DFT results

| compound | system | method | remark | result |
|---|---|---|---|---|
| N2H4* + F* → NH2NH* + HF* on Ir(211) predosed to 12.8 F per nm² | slab area 1.09 × 10⁻¹⁴ cm² per cell | harmonic transition-state theory on optB88-vdW//rev-vdW-DF2 | the same calculation in rev-vdW-DF2 missed its lab check on clean surfaces' barriers; the layer rearranges into a higher form than its reference, and a lower one may exist | lg(k_f/s⁻¹) at 200 °C, site-normalised, unit coverages 1.6; lg(k_f/s⁻¹) at 300 °C, site-normalised, unit coverages 3.7; lg(k_f/s⁻¹) at 400 °C, site-normalised, unit coverages 5.2 |
| the reaction Rh(EtCp)(chd)* → Rh(cyclo[C(CHCH3)CHCHCHCH])(chd)* + H* on Rh(111) precovered with 5.7 NH per nm² | 1.57 nm² cell, chd: 1,3-cyclohexadiene | harmonic transition-state theory on optB88-vdW//rev-vdW-DF2 | the same calculation in rev-vdW-DF2 missed its lab check on clean surfaces' barriers; the barrier may be too high, as the path starts above the reactants' lowest state; may be too fast, as any rise to the separated fragments isn't counted | log10 k_fwd (s⁻¹) at 200 °C -0.8; log10 k_fwd (s⁻¹) at 300 °C 1.6; log10 k_fwd (s⁻¹) at 400 °C 3.4 |